First-principles data

We ran r2SCAN meta-GGA on AgAu2Sr3 in Cmmm and found that its CIELAB lightness is 70, its colour parameter a* is -4, its CIE 1976 b* coordinate is 2 and its C* value in CIELAB color space is 5.
We ran r²SCAN+rVV10 on AsSe3Te4Y8 in R-3m and found that its CIELAB lightness is 62, its colour parameter a* is 13, its CIE 1976 b* coordinate is 21 and its C* value in CIELAB color space is 24.